Computed values

Within HSE06 (partly with r²SCAN force constants) + T-matrix and Boltzmann transport, gallium-site beryllium (BeGa) in GaInO4Zn [R3m] (ordered host, 1×10²⁰ defects per cm³ in charge state -1, excluding free-carrier scattering) (remark: the same calculation in r2SCAN missed its lab check on dopants that give free carriers; the defect's scattering is probably a little low; the real, disordered material conducts heat much less well) is found to have a mean phonon-defect scattering rate (1.5 THz) of 2.0 ns⁻¹.